Computed values

Compound & Space group & Case & Functional & Result \\
\hline
cubic indium nitride & - & -2.4% (001) biaxial strain & rSCAN & E_strain 8.425 meV atom⁻¹; mean in-plane normal stress in the tension-positive convention -3.700 GPa \\
Mg₄O₇Zn₃ & Imm2 & +2% (010) biaxial strain & MACE-MPA-0+D3(BJ) (machine-learned potential) & E_strain 6.395 meV atom⁻¹; mean in-plane normal stress in the tension-positive convention 5.081 GPa \\
Nb₃Ru₄Ti & P4/mmm & -1.2% (001) biaxial strain & SevenNet-0 (machine-learned potential) & E_strain 1.340 meV atom⁻¹; mean in-plane normal stress in the tension-positive convention -1.024 GPa \\
ordered Sn₀.₅Ge₀.₅ & Fmmm & +4.5% (001) biaxial strain & MACE-MPA-0 (machine-learned potential) & E_strain 12.65 meV atom⁻¹; mean in-plane normal stress in the tension-positive convention 1.804 GPa \\
hexagonal tungsten disilicide & P6₂22 & biaxially strained by +2.25% in the (101̄0) plane, cell otherwise fixed & PET-OMAD-S (machine-learned potential) & E_strain 21.29 meV atom⁻¹; mean in-plane normal stress in the tension-positive convention 10.73 GPa \\
ScTaO4 & Cmc21 & -1.5% uniaxial strain along [010] & r2SCAN meta-GGA & E_strain 1.044 meV atom⁻¹; tension-positive uniaxial stress -1.489 GPa \\
Ta3NbC4 & Pmmm & +1.5% uniaxial strain along [001], other dimensions held & DFT (PBE) & E_strain 4.010 meV atom⁻¹; tension-positive uniaxial stress 8.552 GPa \\
ordered Hf₀.₇₅Zr₀.₂₅S₁.₂₅Se₀.₇₅ & Cm & +1% (100) biaxial strain & PET-OMat-S+D3(BJ) (machine-learned potential) & E_strain 2.102 meV atom⁻¹; mean in-plane normal stress in the tension-positive convention 1.489 GPa \\
ordered Sn₁.₅Ge₁.₅N₄ & P6̄ & uniaxial strain ε = +1% along [11̄00] & PET-OMAD-S+D3(BJ) (machine-learned potential) & E_strain 0.427 meV atom⁻¹; tension-positive uniaxial stress 1.055 GPa \\
Y2TaNbO8 & P-4m2 & -1.5% biaxial strain in the (100) plane & DFT (PBEsol) & E_strain 7.304 meV atom⁻¹; mean in-plane normal stress in the tension-positive convention -5.167 GPa \\
As₄In₆PSb & R3 & uniaxial strain ε = -0.5% along [11̄00] & DFT (PBE) & E_strain 0.152 meV atom⁻¹; tension-positive uniaxial stress -0.299 GPa \\
magnesium diselenite & C2/c & +2.4% uniaxial deformation along [001], cell otherwise fixed & DFT (PBEsol) & E_strain 0.757 meV atom⁻¹; tension-positive uniaxial stress 1.141 GPa \\
LuO₃Y & P3m1 & uniaxial strain ε = +1% along [112̄0] & DFT (PBEsol) & E_strain 0.282 meV atom⁻¹; tension-positive uniaxial stress 0.734 GPa \\
Cu₁₀ScSr & P6/mmm & uniaxial strain ε = -3% along [0001] & PET-OMat-S (machine-learned potential) & E_strain 5.317 meV atom⁻¹; tension-positive uniaxial stress -3.771 GPa \\
Ga2CS & P3m1 & +3.6% biaxial strain in the (10-10) plane & rSCAN & E_strain 21.98 meV atom⁻¹; mean in-plane normal stress in the tension-positive convention 5.480 GPa \\
AuCuHf₂Zr₂ & C2/m & biaxially strained by -4.5% in the (010) plane, cell otherwise fixed & PET-OMat-S (machine-learned potential) & E_strain 72.85 meV atom⁻¹; mean in-plane normal stress in the tension-positive convention -14.34 GPa \\
B₂O₇SrTi₂ & R32 & uniaxial strain ε = +1.5% along [112̄0] & PET-OMat-S (machine-learned potential) & E_strain 0.553 meV atom⁻¹; tension-positive uniaxial stress 0.831 GPa \\
wurtzite aluminum arsenide & P6₃mc & +2.4% (101̄0) biaxial strain & r2SCAN meta-GGA & E_strain 12.66 meV atom⁻¹; mean in-plane normal stress in the tension-positive convention 3.599 GPa \\
CdGeAs2 & Amm2 & -1% biaxial strain in the (001) plane & SevenNet-0 (machine-learned potential) & E_strain 0.388 meV atom⁻¹; mean in-plane normal stress in the tension-positive convention -0.237 GPa \\
8H-silicon carbide & P6₃mc & uniaxial strain ε = -4.5% along [0001] & PET-OMAD-S (machine-learned potential) & E_strain 34.79 meV atom⁻¹; tension-positive uniaxial stress -24.11 GPa \\
AgI₂In & I4/mcm & biaxially strained by +2% in the (110) plane, cell otherwise fixed & MACE-MPA-0 (machine-learned potential) & E_strain 3.218 meV atom⁻¹; mean in-plane normal stress in the tension-positive convention 0.697 GPa \\
GeSiW & Pm & biaxially strained by +2% in the (001) plane, cell otherwise fixed & PET-OMAD-S (machine-learned potential) & E_strain 16.78 meV atom⁻¹; mean in-plane normal stress in the tension-positive convention 9.114 GPa \\
Ga₇Te₁₀ & R32 & uniaxial strain ε = -2.4% along [11̄00] & r2SCAN meta-GGA & E_strain 2.243 meV atom⁻¹; tension-positive uniaxial stress -0.880 GPa \\
InGa2Al2Sb5 & R3m & +1% biaxial strain in the (0001) plane & DFT (PBE) & E_strain 1.821 meV atom⁻¹; mean in-plane normal stress in the tension-positive convention 0.947 GPa \\